BeHfTe in P6₃/mmc by r2SCAN+rVV10 → compression modulus 46 GPa
Ca₂CoMoO₆ in P2₁/c by r2SCAN+U → compression modulus 154 GPa
Sc₅SnTe₅ in C2/m by r2SCAN+rVV10 → compression modulus 57 GPa
LaZr4Se8 in R-3m by r²SCAN → compression modulus 49 GPa
ScHf₄TaGe₄ in P4/m by r²SCAN → compression modulus 143 GPa
SrTa4O11 in P6322 by r2SCAN+rVV10 → compression modulus 189 GPa
Mg₃CdTe₄ in P4̄m2 by r2SCAN+rVV10 → compression modulus 40 GPa
Na₂Ni(C₃H₂O₃N₃)₄·6H₂O in P1̄ by r2SCAN+rVV10 → compression modulus 17 GPa
Sr2HfO4 in P42/ncm by r²SCAN → compression modulus 129 GPa
MgCd₃Te₄ in Amm2 by r²SCAN → compression modulus 40 GPa
RaCu in P6₃/mmc by r2SCAN+rVV10 → compression modulus 17 GPa
CaMgS₂ in P3m1 by r²SCAN → compression modulus 53 GPa